{"formula": "InAl2As2Sb", "sg": "Cm", "xc": "PBEsol", "electron effective mass [m_e]": 0.06}
{"formula": "H5NCl2", "sg": "Imm2", "case": "+1.8% shear strain between [010] and [001]", "xc": "LDA", "electron effective mass [m_e]": 0.44}
{"formula": "Al3SbO7", "sg": "R3m", "case": "on the lattice of Al3PO7", "xc": "LDA", "electron effective mass [m_e]": 0.51}
{"formula": "thoreaulite (Ta2SnO6)", "case": "-1.5% biaxial strain in the (010) plane", "xc": "GLLB-SC", "remark": "doubtful", "electron effective mass [m_e]": 1.87}
{"formula": "Pb2Zn3STe4", "sg": "R3m", "xc": "LDA", "remark": "doubtful: the gap is so narrow that the bands may be inverted", "electron effective mass [m_e]": 0.27}
{"formula": "BaSc2Al2O7", "sg": "P63/m", "case": "at 4.5 GPa", "xc": "HSE06", "electron effective mass [m_e]": 0.51}
{"formula": "anorpiment (arsenic(III) sulfide)", "case": "at 2 GPa", "xc": "r2SCAN", "electron effective mass [m_e]": 0.66}
{"formula": "ordered Al2.5Ga0.5P0.5Sb1.5Bi", "sg": "Cm", "xc": "r2SCAN", "electron effective mass [m_e]": 0.07}
{"formula": "Rb2GeBr2I2", "sg": "I4/mmm", "xc": "LDA", "electron effective mass [m_e]": 0.14}
{"formula": "carbon diselenide", "sg": "P42/mnm", "case": "at 2 GPa", "xc": "HSE06", "electron effective mass [m_e]": 0.63}
{"formula": "SiC2N4", "sg": "Pn-3m", "case": "+1% biaxial strain in the (001) plane", "xc": "vdW-DF2", "electron effective mass [m_e]": 0.82}
{"formula": "Al6Si5", "sg": "R-3c", "case": "+2% uniaxial strain along [0001], other dimensions held", "xc": "TPSS", "electron effective mass [m_e]": 0.23}
{"formula": "Ba3GeS4", "sg": "P4/mmm", "xc": "LDA", "electron effective mass [m_e]": 0.27}
{"formula": "C5RuSe5", "sg": "C2/c", "xc": "HSE06", "electron effective mass [m_e]": 2.70}
{"formula": "Hf3SnS5Se3", "sg": "P3m1", "xc": "rev-vdW-DF2", "electron effective mass [m_e]": 0.52}
{"formula": "SrLaInO4", "sg": "I4mm", "xc": "r2SCAN", "electron effective mass [m_e]": 0.74}
{"formula": "Mg2RuH6", "sg": "Fm-3m", "case": "-1% uniaxial strain along [111]", "xc": "r2SCAN", "electron effective mass [m_e]": 0.72}
{"formula": "ordered ScTa0.5Nb0.5N2O", "sg": "Pm", "xc": "HLE16", "electron effective mass [m_e]": 2.66}
{"formula": "ordered RbTa0.5Nb0.5O3", "sg": "Imm2", "case": "on the lattice of K2TaNbO6", "xc": "PBEsol", "electron effective mass [m_e]": 0.41}
{"formula": "Ba3Ti2O7", "sg": "Imm2", "xc": "r2SCAN", "electron effective mass [m_e]": 0.93}
{"formula": "calcium arsenide", "sg": "P63/mmc", "xc": "TASK", "electron effective mass [m_e]": 1.03}
{"formula": "ordered W0.5Mo0.5Se0.25Te1.75", "sg": "P3m1", "case": "+2% uniaxial strain along [1-100], other dimensions held", "xc": "r²SCAN+rVV10", "electron effective mass [m_e]": 0.71}
{"formula": "ordered Cd0.6Zn0.4S0.2Te0.8", "sg": "Cm", "case": "at 1 GPa", "xc": "HSE06", "electron effective mass [m_e]": 0.12}
{"formula": "stannous oxide", "sg": "Cmce", "xc": "r²SCAN+rVV10", "electron effective mass [m_e]": 0.31}